First-principles data

| Crystal | Space group | Case | Theory | Remark | Result |
|---|---|---|---|---|---|
| I in place of one Rh atom 4.3 Å below the Rh(111) surface | - | - | RPBE on rescaled rev-vdW-DF2 geometries | the same calculation in rev-vdW-DF2 missed its lab check on pure metals | incorporation energy of I in place of Rh (I supplied by gaseous HI minus ½ H2, displaced atom going to crystalline Rh) 2.81 eV |
| α-cristobalite SiO2(101) with 4.9 single silanols per nm² | - | surface O atom (bonded to Si, and to Zn of the adsorbate; 0.3 Å below the adsorbate-free surface's top heavy atom) beside the adsorbed product of the step O-SiMe3* + ZnEt2 → O-ZnEt* + SiMe3Et (earlier: SiMe3(NMe2) binds at O-H and loses NMe2 as HNMe2), coverage 0.61 per nm² | r2SCAN+rVV10 | the product may have lower forms | length of the O–Si bond 1.58 angstrom; O–Zn bond length to the adsorbate 1.80 angstrom |
| monoclinic HfO2 | No. 14 | N incorporated on the O sublattice adjacent to a vacancy on the O sublattice (NO–VO), in the lowest form on its migration path | DFT-r2SCAN | a rival form or path lies close; not checked against measurements | relaxation volume for q = -1, EF at the VBM 1.4 Å^3; defect relaxation volume in charge state -1 at EF = E_CBM 0.5 Å^3 |
| SiC | P63mc | recoiling Si atom, 4H polytype, on one of the polytype's inequivalent sites, bonded to 4 C, 192-atom cell at 0 K, kicked along [0.71 0.07 -0.78 1], 22° from pointing at a bonded neighbour, on a line that passes 0.7 Å from the C atom 1.8 Å ahead, one trajectory after a recoil of 67.5 eV | RPBE on r2SCAN geometries | not checked against measurements; run without spin, though a magnetic state lies lower | excess energy of the relaxed damaged cell over the undamaged cell 23.68 eV |
| In-doped zinc-blende Al0.83Sc0.17N (4.17% of cations replaced) | - | stress-free, one quasi-random Al38Sc8In2N48 cell | HSE06 on r2SCAN+rVV10 geometries | not checked against measurements | VBO vs. wurtzite phase, anion-site alignment -0.17 eV; conduction band minimum relative to that of the wurtzite phase, anion-aligned -0.79 eV |
| the aqueous cleavage of the Si-O bond of Si(CH3)3-OSi(OH)3 (a cluster model of a silylated oxide or low-k film) by H2PO4⁻ | - | 3 further explicit waters, etchant at 1 mol/L, direct path with no adduct | ωB97M-V/C-PCM//B3LYP-D4 | this method missed its lab check; the change with temperature is unreliable | base-10 logarithm of the per-bond Eyring rate in s⁻¹ at 80 °C and an etchant concentration of 1 mol L⁻¹ -6.2; base-10 logarithm of the per-bond Eyring rate in s⁻¹ at 160 °C and an etchant concentration of 1 mol L⁻¹ -4.5 |
| ZrO2 with the monoclinic P21/c structure, Sr acceptors on 3.12% of the cation sublattice, O-site vacancies (1.56%) providing charge compensation | - | clamped to the polar phase's (111) plane at +1% biaxial strain, in its own lowest orientation, one quasi-random Zr31SrO63 cell | DFT (LDA) | not checked against measurements | shortest cell edge in the pseudocubic setting 4.914 angstrom; intermediate-length cell edge in the pseudocubic setting 5.060 angstrom; longest cell edge in the pseudocubic setting 5.283 angstrom |
| substitutional Fe–S vacancy complex, with Fe at the W site, in freestanding monolayer 2H-WS2 | - | - | DFT-HSE06 | may be a broken-symmetry spin state; such sites, shapes and spins missed their lab check | total spin moment, charge state +1 1 μB; total spin moment, charge state 0 2 μB |